DFT results

Calculations on triclinic Li2MgMo6Se8 (P1) with r²SCAN yield a G-modulus of 29 GPa and an elastic modulus of 74 GPa. Calculations on the (0001) surface of Ti4Si2N3 (P63/mmc) (slab: large) with RPBE yield a CO adsorption energy (RPBE) of -0.65 eV. Calculations on monoclinic TbMo2SbO9 (C2/c) with HSE06 (remark: 4f levels left out) yield a calculated E_gap of 4.23 eV. Calculations on the monoclinic Ca2As2O7(110) surface (C2/c) with r²SCAN yield a surface energy of 0.67 J/m2. With the study of doping limits (r2SCAN, against HSE06's band edges), we obtain for Ca2PbO4 (Pbam) a p-type Fermi-level pinning energy above the valence-band maximum of 1.17 eV and an n-type dopability limit below the conduction-band minimum (CBM) of -0.05 eV. Calculations on tetragonal CsCo4Ge3 (P4/mmm) with r2SCAN+rVV10 yield a calculated E_gap of 0.00 eV. With r²SCAN, we obtain for monoclinic SnSi2O6 (C2/c) a magnetic moment of 0.00 μB/atom. Calculations on the (100) surface of TaSbO5 (P21/c) with r²SCAN yield an ionization energy of 7.46 eV. With HSE06, we obtain for weberite-type La3NbO7 (Pnma) an E_form of -3.42 eV atom⁻¹. Calculations on tetragonal Nb4MoTe4 (I4/m) with r²SCAN yield a magnetic moment of 0.00 μB/atom. Calculations on hexagonal SmPt4B (P6/mmm) with r²SCAN yield a mean atomic volume of 16.3 Å^3/atom. Calculations on the tetragonal K2HgO2(110) surface (I4/mmm) with r2SCAN+D4 yield an ionization energy of 4.27 eV.